DFT results

pristine (100) surface of TiN, inhibitor layer of hexanethiol (bound by HexSH → C6H13S* + ½ H2), 1.78 nm² surface unit cell, packing density 0.6 molecules/nm² by r²SCAN+rVV10 -> mean d_S-Ti at the adsorbate-surface interface 2.67 Å, Bader charge of the largest adsorbed moiety of a molecule, averaged over the molecules -0.66 e, Δμz of the cell relative to the uninhibited surface, with z along the outward normal and positive meaning positive end outward -0.15 e Å